Calculated properties

Crystal	Symmetry	Theory	Computed bandgap energy [eV]	measured
GdHO	F4̄3m	HSE06	4.69	-
CuSn4S8	F-43m	r²SCAN+rVV10	0.00	-
Ba₃In₂P₄	C2/c	HSE06 with spin-orbit coupling	1.81	-
kyanite (Al₂SiO₅)	-	HSE06	7.70	band gap 9.4 eV (kyanite, 300 K, normal-incidence specular reflectance)